Computed values

hybrid DFT (HSE06) run on Co5CuAl6 (Cmmm) finished: near-Fermi-level density of states (DOS, window half-width ≈ 0.4 eV) = 0.262 states/eV per atom, spin polarization P close to the Fermi level = -9.63 %, maximum spin magnetic moment on a single atom = 1.272 μB
DFT-PBEsol run on double perovskite La2ZnPtO6, Se_O center (site 3 of 3), 1 in 24 finished: energy of substitution = 4.11 eV
DFT-PBEsol run on Na2Nb2Se3S (P3m1) finished: ΔEf = -1.12 eV/atom
DFT (r2SCAN) run on Ga4N3As (Pmn21), V_Ga⁰ center (site 1 of 4), 32-atom cell finished: average displacement of first-nearest-neighbor atoms away from the defect site = 0.200 Å, largest displacement magnitude among host-lattice atoms = 0.299 Å
r2SCAN+SOC run on Ta2W5MoN8 (P1), C_N center (site 8 of 8), 1 in 16 (remark: doubtful: the cells may differ in a second way, such as a distortion that only some of them made, so their differences needn't come from the stated change) finished: near-Fermi-level density of states (DOS, window half-width ≈ 0.4 eV) = 0.405 states/eV per atom
r2SCAN+D3(BJ)-ATM run on Ti3AgS6 (R-3), (11-20) surface, 8.8 Å film finished: surface energy σ = 0.68 J/m2
HSE06+D3(BJ) run on SbBO3 (P-1), freestanding sheet, 1 layer finished: EA = 2.04 eV
DFT (r2SCAN) run on CaPtAl (P4/nmm) finished: ΔEf = -1.04 eV/atom
hybrid DFT (HSE06) run on SbAlTe3 (P21/m) finished: calculated bandgap = 0.28 eV
RS-DDH run on Ca2Al2O5 (Fmmm), Pb_Al center (4-fold site), 1 in 8 finished: calculated largest eigenvalue gap in the neighborhood of the Fermi level = 2.899 eV, calculated energy separation between the highest filled and lowest empty states = 2.584 eV, total magnetization of the cell = 1 μB, maximum spin magnetic moment on a single atom = 0.230 μB
DFT (LDA) run on Ba6ZrO8 (Fm-3m) (remark: doubtful: it includes the strain energy of another functional's geometry) finished: ΔEf = -3.03 eV/atom
hybrid DFT (HSE06) run on Li3Ba2NbN4 (C2/c), (001) slab, 9.6 Å film finished: EA = 1.11 eV
MACE-MPA-0 (machine-learned potential) run on Ir4Rh5Ni (P4/mmm) finished: lowest optical phonon frequency at Γ (imaginary shown as negative) = 55.30 cm-1
DFT (LDA) run on MnFeNiGa (F-43m) finished: near-Fermi-level density of states (DOS, window half-width ≈ 0.2 eV) = 0.769 states/eV per atom, mean carrier speed at the Fermi energy = 1.504 10⁵ m/s, spin polarization P close to the Fermi level = 62.51 %, maximum spin magnetic moment on a single atom = 2.531 μB
B3PW91 run on GaSi3C3N (Pm), In_Ga center, 1 in 4 finished: calculated largest eigenvalue gap in the neighborhood of the Fermi level = 3.983 eV, calculated energy separation between the highest filled and lowest empty states = 3.983 eV
DFT (LDA) run on Y2AgZn4Al3 (P-4m2), neutral Zn vacancy (site 3 of 3), 30-atom cell finished: near-Fermi-level density of states (DOS, window half-width ≈ 0.4 eV) = 0.473 states/eV per atom